Simulation summary

[r2SCAN+rVV10] initially bare Ir(100), after adsorbing 3.4 Cl per nm², 1.18 nm² cell (remark: from a provisional projection): mean ICOHP per Cl–Ir bond, added Cl with 2 Ir neighbours = -2.52 eV, average covalent bond order ICOBI between Cl and Ir for newly added Cl bonded to 2 Ir = 0.36